Simulation summary

reaction MnBr⁺(g) → Mn⁺(g) + Br(g) | ωB97M-V//ωB97X-D3(BJ) (remark: not checked against measurements; includes a large, rough spin-orbit shift) | energy change on dissociation at 0 K: 2.56 eV
SiO2 on Si0.75Ge0.25(001) coherently strained to Si, Si dangling bond (backed by two Si and one Ge, a centre of the Pb family) near the interface, 0.9 Å into the Si0.75Ge0.25 from interface 1, total charge 0, reaction: Si• + H2 → Si-H + H | RPBE (remark: one path at one site in one model; the released atom ends up bonded, not free; the same calculation in HSE06 missed its lab check) | forward reaction barrier: 1.28 eV
aqueous cleavage of the Si-O bond of Si(CH3)3-OSi(OH)3 (a cluster model of a silylated oxide or low-k film) by HO2⁻ (keeping its O-O bond), microsolvated by 3 extra waters, 1 mol/L etchant, associative route | LC-ωPBE-D3(BJ)/SMD//B3LYP-D4 (remark: this method missed its lab check) | Gibbs free energy of activation ΔG‡ at 25 °C for the greatest climb from the reactants or any previously reached minimum: 82.9 kJ/mol | log10 of the pseudo-first-order Eyring rate constant per bond in s⁻¹ at 25 °C and 1 mol/L etchant: -1.7
Si(111) with one Cl on each top Si atom, etch step (*Si)3SiCl + H2O(g) + H2O(g) → (*Si)3Si(OH) + HCl(g) + H2O(g) (H2O replacing Cl, with a second H2O as the proton's relay), 1.15 nm^2 surface supercell | ωB97M-V//r²SCAN+rVV10 with a CCSD(T) cluster correction (remark: not checked against measurements) | co-adsorption energy of both molecules before reaction (negative if bound): -0.44 eV | energy of reaction between the separated reactants and the separated products: 0.12 eV | energy of the adsorbed products relative to the separated reactants, before desorption: -0.45 eV | energy change on desorption of both gaseous products: 0.57 eV
polar orthorhombic (Pca21) ZrO2 with Y on 6.25% of the cation sites and F on 3.12% of the anion sites, stress-free, one quasi-random Zr30Y2O62F2 cell, uniform polarization reversal with oxygen crossing the cation planes, through Pbcm | r²SCAN+rVV10 (remark: not checked against measurements) | polarization reversal barrier: 126.0 meV per formula unit | energy difference between the reversed and initial states at fixed dopant positions: 0.0 meV per formula unit | half the switched polarization along c: 64.6 μC/cm²
α-quartz SiO2 in P3221, Ir on Si's site | r2SCAN meta-GGA (remark: this charge state isn't settled) | Bader charge of the Ir atom in charge state -3: 0.37 e
elementary step CH2CCH* + * → CHCCH* + H* on Ru(10-11) | RPBE//rev-vdW-DF2 | barrier height from the adsorbed reactant to the transition state: 0.37 eV
*CH3C → *CH3 + *C on β-Mo2N(001) (Mo/N-terminated) | rev-vdW-DF2 (remark: this method missed its lab check) | barrier height from the adsorbed reactant to the transition state: 0.78 eV
gaseous Ir(C5Me5)(C2H4)2, name: bis(ethylene)(pentamethylcyclopentadienyl)iridium | binary-encounter-Bethe (BEB) theory on Hartree-Fock orbitals with an ωB97M-V threshold (remark: not checked against measurements; Hartree-Fock's electronic state may differ from DFT's) | maximum total EI cross section: 40.3 Å² | energy of the electron-impact ionisation cross-section maximum: 74 eV
a 5-layer stack of MoS2 in AbA BcB CbC AcA CaC stacking, sites lettered from the bottom, anions in capitals | r²SCAN+rVV10 (remark: not checked against measurements) | V_5 − V_4 (mean electrostatic potential at each layer's atoms, layers numbered from the bottom): -7.7 mV | net electron transfer from layer 4 to the overlying layer 5: 0.10 ×10¹² cm⁻²
a free-standing (-111) film of 5 cation layers cut from monoclinic (P21/c) HfO2, with 4 H2O taken up on each face per 44 Å² cell | r²SCAN+rVV10 (remark: not checked against measurements; some molecules are loosely bound and turn easily; sensitive to the arrangement of H) | effective co-ordination number of cation layer 1, counting inwards from the face whose vacuum level is higher: 6.7 | effective co-ordination number of cation layer 2, counting inwards from the face whose vacuum level is higher: 6.8 | effective co-ordination number of cation layer 3, counting inwards from the face whose vacuum level is higher: 6.8 | effective co-ordination number of cation layer 4, counting inwards from the face whose vacuum level is higher: 6.8 | effective co-ordination number of cation layer 5, counting inwards from the face whose vacuum level is higher: 6.7
reaction SiN(C(CH3)(NCH3))(CH3)* → Me-amd* + Si* on Ni-terminated δ-Ni2Si(100) (axes b < a < c), Me-amd: N,N'-dimethylacetamidinate | rev-vdW-DF2 | d(N–Si) at the transition state for the bond being cleaved: 2.77 angstrom | abs(ν_imag) at the TS, rigid slab: 88 1/cm | Q_ads^TS (Bader, net): 0.01 e | ZPE correction to Ea,fwd: -0.03 eV
Si3Ge (P-4m2) with As on 4.17% of the Si sites (1.5×10²¹ cm⁻³), ordered alloy, periodic array of neutral dopants, site beside 2 Si and 2 Ge, at the undoped r2SCAN lattice, site symmetry mm2, no spin-orbit coupling | r2SCAN meta-GGA (remark: not checked against measurements; another form is close in energy, and other methods may prefer it) | band velocity at EF normalised to the undoped value after correction for band folding by the dopant array: 0.96 | spectral weight of the unfolded band at the Fermi surface: 90 % | As-projected weight of the band at EF: 7.3 % | pre-doping band weight on the replaced atom at EF: 3.0 %
cubic diamond (carbon), Fe interstitial defect, neutral charge state, spin magnetic moment 2 μB | HSE06 (partly with r²SCAN force constants) + T-matrix and Boltzmann transport (remark: the same calculation in r2SCAN missed its lab check; leaves out scattering by the defect's spin or reorientation; from a small supercell, whose images affect the defect strongly) | defect concentration for a 10% reduction in lattice thermal conductivity at 300 K: 8e+17 per cm³ | defect concentration for a 50% reduction in lattice thermal conductivity at 300 K: 1e+19 per cm³
loss of one F atom from adsorbed SiF2I2 to the surface, forming SiFI2* and F*, on Si-terminated TiSi2 (C54) (111) | RPBE//rev-vdW-DF2 (remark: not checked against measurements) | ΔrE for separately adsorbed species: -0.37 eV
Mo(CO)2(NO)(a) → Mo(CO)2(a) + NO(a) on the molybdenum (111) surface | r²SCAN+rVV10//rev-vdW-DF2 (remark: this method puts whole depositions too far uphill) | ΔrE for separately adsorbed species: 0.11 eV